1. gas-phase abstraction Cu(P(CH3)3)(acac) + H → Cu(CH3C(O)CHC(CH2)O)(P(CH3)3) + H2, acac: acetylacetonate: ωB97M-V//ωB97X-D3(BJ) transmission coefficient κ (Eckart tunneling, highest TS, 100 °C) 4.4, transmission coefficient κ (Eckart tunneling, highest TS, 200 °C) 2.4, transmission coefficient κ (Eckart tunneling, highest TS, 300 °C) 1.8, transmission coefficient κ (Eckart tunneling, highest TS, 400 °C) 1.6
2. low-density amorphous InGaZnO$_{4}$ (4.75 g/cm³), O atom (neighbours Ga at 1.95 Å (which has 4 O), In at 2.15 Å (5 O), In at 2.16 Å (5 O), In at 2.62 Å (6 O)), no defects, quench #5, broadening = 1 eV, energy calibrated to expt. ZnO peak: LAK with a full core hole on r²SCAN geometries (remark: such values missed their lab check; a learned potential made the glass) X-ray absorption onset E$_{onset}$ at the O K edge (0.25 Mb criterion) 531.90 eV, O K-edge XAS centroid (528–548 eV) 538.32 eV, O K-edge XAS peak position (1st of 2 peaks) 533.5 eV, O K-edge absorption peak energy (2nd of 2 peaks) 539.2 eV
3. amorphous In-Ga-Zn oxide (In:Ga:Zn = 1:3:6), O atom (neighbours Ga at 1.84 Å (which has 4 O), Zn at 1.93 Å (4 O), In at 2.21 Å (6 O); 3.0 Å from the defect) at an O vacancy (charge +2; the missing O was bonded to 1 Ga and 3 Zn; nearest metals Zn at 2.0 Å, Zn at 2.0 Å, Ga at 2.2 Å, Zn at 2.8 Å and Ga at 3.0 Å): LAK with a full core hole on r²SCAN geometries (remark: such values missed their lab check; a learned potential made the glass; includes a lasting rearrangement of the glass) O K-edge absorption onset shift relative to the same atom without the defect -1.19 eV, O K-edge absorption centroid shift relative to the same atom without the defect -0.20 eV
4. HfO$_{2}$/Ge(001) interface with a nearby oxygen vacancy, 2.4 Å inside amorphous HfO$_{2}$ from interface 1 between HfO$_{2}$ and the upper (001) surface of Ge, 3-fold Hf-coordinated site: TASK (remark: one site in one model; shallow levels aren't counted; a lower structure may be missing) thermodynamically stable charge state across the entire band gap of Ge 2 e
5. intermediate in the aqueous oxidation of the Si-H bond of Si(SiH3)2F-H (a cluster model of silicon) by ClO⁻, 3 further explicit waters, etchant at 1 mol/L, multistep oxidation; at this point: adduct: B3LYP-D4/C-PCM r(Si–H_leaving) 1.487 Å, new Si–O bond length 1.941 Å, entering group–reaction centre–leaving group bond angle 88 degrees
6. a 4-atom In cluster on monolayer MoTe2, lowest flat-lying form: r²SCAN+rVV10 r$_{min}$(In-In) within the cluster 2.95 Å, d$_{min}$ to surface Te 3.03 Å, cluster net charge from Bader analysis 0.42 e, cluster-projected net spin moment, Hirshfeld scheme 0.0 μ_B, cluster adhesion energy referenced to the unrelaxed gas-phase cluster in its supported shape (positive means bound) 2.04 eV
7. the reaction Co(CO)* → Co* + CO* on Co(0001): harmonic transition-state theory on RPBE//rev-vdW-DF2 (remark: a ligand is bound by another atom than usual) log10 k$_{fwd}$ (s⁻¹) at 200 °C 13.0, log10 k$_{fwd}$ (s⁻¹) at 300 °C 12.9, log10 k$_{fwd}$ (s⁻¹) at 400 °C 12.9
8. c-Si, B$_{Si}$-Ni$_{i}$ pair, charge 0, spin 1/2, about Cs symmetry, nucleus: Si with 4 Si at 2.36 to 2.40 Å and 1 Ni at 2.77 Å, 2.77 Å from the atom with the most spin: HSE06 (remark: the isotropic part lacks core polarization) isotropic hyperfine constant a(²⁹Si) -25.1 MHz, b(²⁹Si) (A∥ = a + 2b) -2.03 MHz
9. amorphous oxide with a metal composition of In:Ga:Zn = 3:2:1, Ga atom (bonded to 4 O; to 5 O without the defect; 2.38 Å from the defect) at an O vacancy holding one H (charge +1; as H on metal; the missing O was bonded to 3 In and 1 Ga; nearest metals In at 2.1 Å, In at 2.3 Å, In at 2.3 Å, Ga at 2.4 Å and Ga at 3.7 Å): r2SCAN (remark: such values missed their lab check; a learned potential made the glass) ⁷¹Ga quadrupolar coupling constant C_Q 20.1 MHz, η (EFG) 0.52
10. CH$_{3}$CCHC adsorbed on the Al-terminated Ni$_{2}$Al$_{3}$(10-11) surface: r²SCAN+rVV10//rev-vdW-DF2 (remark: the same calculation in rev-vdW-DF2 missed its lab check) formation energy (reference species: CH$_{4}$(g), H$_{2}$(g)) 4.03 eV
11. the reaction SiH2I2* → SiHI2* + H* on Si-terminated PtSi(011) (axes b < a < c) precovered with 5.1 F per nm², 1.58 nm² cell: optB88-vdW//rev-vdW-DF2 (remark: the same calculation in rev-vdW-DF2 missed its lab check on clean surfaces' barriers; it may split as it lands) forward activation barrier from the adsorbed reactant 0.54 eV
12. amorphous InGaO_x (In/Ga = 1/1), Ga atom (bonded to 4 O at 1.84 to 1.92 Å), pristine, quenched model 7: HSE06 on r²SCAN geometries (remark: such values missed their lab check; a learned potential made the glass) ⁷¹Ga quadrupolar coupling constant C_Q -21.2 MHz